Simulation summary

Calculations on VGe2 [P6222] with r2SCAN meta-GGA yield an E_form of -0.13 eV/atom.

With r2SCAN+rVV10, we obtain for InZn2PN4 [Pmn21] an E_form of -0.51 eV/atom.

Calculations on zincblende magnesium selenide with r2SCANh yield an E_form of -1.51 eV/atom. As measured, MgSe (phase not stated) has a formation enthalpy of -65.2 kcal/mol (298 K).

With r2SCAN+U+rVV10, we obtain for AlCrCl6 [C2] an E_form of -1.60 eV/atom.

Calculations on CdIn4Sb4S [R3m] with r2SCAN meta-GGA yield an E_form of -0.32 eV/atom.

With DFT (PBEsol), we obtain for Ga2Fe5Si [R-3m] an E_form of -0.22 eV/atom.

With HSEsol, we obtain for Ba2HgO2Cl2 [C2/m] an E_form of -2.23 eV/atom.

With r2SCAN meta-GGA, we obtain for V2Al4O9 [P-3c1] an E_form of -3.04 eV/atom.

With r2SCAN meta-GGA, we obtain for InCa4Ge4 [C2/c] an E_form of -0.69 eV/atom.

With r2SCAN meta-GGA, we obtain for In2RhSi2 [C2/m] an E_form of -0.13 eV/atom.

With r2SCAN meta-GGA, we obtain for Zr3Cu4Si2 [P-62m] an E_form of -0.56 eV/atom.

Calculations on NiMg2Ge [P21/m] with r2SCAN meta-GGA yield an E_form of -0.24 eV/atom.

With r2SCAN meta-GGA, we obtain for LuMoO4 [P-1] an E_form of -2.83 eV/atom.

Calculations on AlZn3Sr3 [Cmcm] with r2SCAN meta-GGA yield an E_form of -0.24 eV/atom.

With r2SCAN+rVV10, we obtain for In2TeSe4 [C2/m] an E_form of -0.47 eV/atom.

Calculations on Al2Zn3O6 [R3m] with r2SCAN meta-GGA yield an E_form of -2.32 eV/atom.

With r2SCAN+U+rVV10, we obtain for Fe2CaCl8 [C2/c] an E_form of -1.46 eV/atom.

Calculations on Rb2AlF5 (rubidium pentafluoroaluminate) [P4/mmm] with rev-vdW-DF2 yield an E_form of -3.36 eV/atom.

Calculations on OsMoNb2 [F-43m] with r2SCAN meta-GGA yield an E_form of -0.15 eV/atom.

Calculations on β-copper(II) orthovanadate with r2SCAN+U yield an E_form of -1.64 eV/atom.

With HSE06 hybrid DFT, we obtain for Ga3CuAs2Te2 [P-4m2] an E_form of -0.42 eV/atom.

With HSE06 hybrid DFT, we obtain for SrIn2O4 (strontium indate) [Pnma] an E_form of -2.01 eV/atom.

With r2SCAN meta-GGA, we obtain for IrNi2 [Cmcm] an E_form of 0.03 eV/atom.

Calculations on SrBi2O6 [P-31m] with HSE06 hybrid DFT yield an E_form of -1.31 eV/atom.